Simulation summary

formula; symmetry; system; method; remark; result
rhombohedral BiAlO3; R3c; interstitial Al, in the growth that favours it most; r2SCAN with HSE06 band edges; further charges may be stable; defect formation energy at the valence band maximum (q = +3) -2.37 eV
Si2N2O; Cmc21; O on N's site next to a vacancy of N; HSE06; -; "metastable (+2/+1) CTL above the VBM 2.09 eV; metastable (+2/+1) CTL below the CBM 4.52 eV; metastable (+1/0) CTL above the VBM 1.85 eV; metastable (+1/0) CTL below the CBM 4.76 eV"
Bi2W2O9; Pbcn; Sn on Bi's site; r2SCAN with HSE06 band edges; -; "(+1/−1) CTL above the VBM 2.34 eV; (+1/−1) CTL below the CBM 1.22 eV"
Rh2IrGa3; P4/mmm; (100) surface, ending in half a plane of Ga over Rh2Ir; r2SCAN; -; shift of the outer Ga atoms toward the vacuum, relative to the slab midplane -0.24 angstrom
Cs1 S4 Si1 Sm1; P212121; H in an interstitial position (H_i); r2SCAN+rVV10 with HSE06 band edges; 4f levels left out; "(+1/−1) CTL above the VBM 2.44 eV; (+1/−1) CTL below the CBM 1.38 eV"
Mg0.625Zn0.375SiP2; I-42d; random alloy; HSE06; -; energy of the lowest conduction band near the k-point (0.1, 0, 1) above the valence-band top 2.33 eV
chalcopyrite AGSe; I-42d; Se-site vacancy (V_Se), in the growth that favours it most; r2SCAN+rVV10 with HSE06 band edges; -; defect formation energy with E_F halfway between the VBM and CBM 1.77 eV
zirconium monosulfide (ZrS); I41md; (001) surface plane, Zr-terminated, with S beneath, from the bulk band edges; r2SCAN; -; electron affinity χ 4.3 eV
Er(OH)2Cl; P21/m; (100) surface, ending in O over H; r2SCAN+rVV10; -; shift of the outer O atoms toward the vacuum, relative to the slab midplane -0.02 angstrom
ordered CdTe0.5Se0.5(100) surface; P-4m2; CdTe-terminated, with CdSe beneath, from the bulk band edges; r2SCAN+rVV10; -; ionization potential (IP) 5.7 eV
ZrO2; P42/nmc; interstitial Li, in the growth that favours it most; r2SCAN with HSE06 band edges; further charges may be stable; defect formation energy with E_F halfway between the VBM and CBM -0.26 eV
Li7 Sn2(110) surface; Cmmm; Li-terminated, with Sn beneath; r2SCAN; -; workfunction 3.1 eV